{"compound": "Ni", "space_group": "Fm-3m", "system": "in tension along [100], other stresses relaxed", "method": "GGA-PBEsol", "remark": "past the first instability in PBEsol", "total magnetic moment of the 1-atom cell at a tensile strain of 15% [Bohr magnetons]": 0.63, "total magnetic moment of the 1-atom cell at a tensile strain of 17.5% [Bohr magnetons]": 0.61, "total magnetic moment of the 1-atom cell at a tensile strain of 20% [Bohr magnetons]": 0.59, "total magnetic moment of the 1-atom cell at a tensile strain of 22.5% [Bohr magnetons]": 0.58, "total magnetic moment of the 1-atom cell at a tensile strain of 25% [Bohr magnetons]": 0.58, "total magnetic moment of the 1-atom cell at a tensile strain of 27.5% [Bohr magnetons]": 0.57}